Calculated properties

OH-terminated amorphous SiO$_{2}$ (4.1 OH nm⁻²), tricarbonyl(trimethylenemethane)ruthenium adsorbed on a full inhibitor layer of (tert-butyl)(dimethylamino)dimethylsilane (bound by SiMe2(tBu)(NMe2) + H* → SiC6H15* + C2H7N; 2.1 per nm²), simulation cell cross-section 1.45 nm² / optB88-vdW//r2SCAN+rVV10 (remark: not checked against measurements; one patch of a glass that a learned potential made; the slab has a lower form) / E$_{ads}$ of the molecule (negative = bound): -0.91 eV
clean Cu(111), tricarbonyl(trimethylenemethane)ruthenium adsorbed on a full inhibitor layer of pivalic acid (bound by tBuCOOH → C5H9O2* + ½ H2; 3.4 per nm²), simulation cell cross-section 1.48 nm² / r2SCAN+rVV10 (remark: not checked against measurements) / E$_{ads}$ of the molecule (negative = bound): -0.46 eV
clean W(110), NH3 adsorbed on a full inhibitor layer of bis(dimethylamino)dimethylsilane (bound by SiMe2(NMe2)2 → SiC4H12N* + C2H6N*; 1.3 per nm²), simulation cell cross-section 1.48 nm² / optB88-vdW//r2SCAN+rVV10 (remark: r2SCAN+rVV10 missed its lab check on layers' densities and losses) / E$_{ads}$ of the molecule (negative = bound): -0.45 eV
amorphous Al2O3 with 7.2 OH per nm², MoO2Cl2 adsorbed on a full inhibitor layer of butanoic acid (bound by nPrCOOH + OH* → C4H7O2* + H2O; 4.5 per nm²), 1.11 nm² cell / optB88-vdW//r2SCAN+rVV10 (remark: not checked against measurements; one patch of a glass that a learned potential made; the slab has a lower form) / E$_{ads}$ of the molecule (negative = bound): -0.60 eV
clean Ru(0001), tricarbonyl(1,3-cyclohexadiene)ruthenium adsorbed on a full inhibitor layer of (dimethylamino)trimethylsilane (bound by SiMe3(NMe2) → SiC5H14N* + ½ H2; 1.9 per nm²), less one molecule per cell,, simulation cell cross-section 1.57 nm² / optB88-vdW//r2SCAN+rVV10 (remark: not checked against measurements; the inhibitors move aside, over an unknown barrier) / E$_{ads}$ of the molecule (negative = bound): -3.37 eV
a-Si$_{3}$N$_{4}$ with an areal density of 4.3 per nm² for NH$_{2}$ and 4.3 per nm² for NH, bis(2,4-dimethylpentadienyl)ruthenium adsorbed, simulation cell cross-section 1.16 nm² / r2SCAN+rVV10 (remark: not checked against measurements; one patch of a glass that a learned potential made; the slab has a lower form) / E$_{ads}$ of the molecule (negative = bound): -0.90 eV
amorphous HfO$_{2}$ with 6.7 OH sites per square nanometer on which Ru(dmbd)(CO)$_{3}$ has released CO to leave adsorbed Ru(dmbd)(CO)$_{2}$, H2 adsorbed, simulation cell cross-section 1.19 nm² / optB88-vdW//r2SCAN+rVV10 (remark: not checked against measurements; one patch of a glass that a learned potential made; the precursor's own reaction is doubtful) / E$_{ads}$ of the molecule (negative = bound): -0.10 eV
bare (100) face of TiN, MoO2Cl2 adsorbed on a full inhibitor layer of ethanethiol (bound by EtSH → C2H5S* + ½ H2; 5.0 per nm²), less one molecule per cell,, simulation cell cross-section 1.78 nm² / r2SCAN+rVV10 (remark: not checked against measurements; its electronic state is in doubt; the inhibitors move aside, over an unknown barrier) / E$_{ads}$ of the molecule (negative = bound): -3.15 eV